Simulation summary

According to r2SCAN+SOC, the Nb-Ru-Pt compound NbRuPt<sub>2</sub> in P4/mmm has an electronic DOS in a window of about ±0.4 eV centered on the Fermi energy of 0.556 states/eV per atom.